Simulation summary

* zinc oxide, V_Zn-mediated Cu_Zn diffusion, path: the lowest for long-range travel within one plane, charge -2: GGA-PBEsol (remark: a rival form or path lies close; not checked against measurements) migration volume (positive if pressure raises the barrier) -6.0 Å³
* low quartz (silica), substitutional As impurity at the Si site, in its lowest form at each charge: HSE (remark: not checked against measurements) change in formation energy at a hydrostatic volume change of -1.5% (charge -1, Fermi level at the valence band top) 68 meV, change in formation energy at a hydrostatic volume change of +1.5% (charge -1, Fermi level at the valence band top) -64 meV, change in formation energy at -2% biaxial strain in the (001) plane (charge -1, Fermi level at the valence band top) 184 meV, change in formation energy at +2% biaxial strain in the (001) plane (charge -1, Fermi level at the valence band top) -153 meV, change in formation energy at -1% strain under uniaxial stress along [100] in the most favourable orientation (charge -1, Fermi level at the valence band top) 11 meV, change in formation energy at +1% strain under uniaxial stress along [100] in the most favourable orientation (charge -1, Fermi level at the valence band top) -72 meV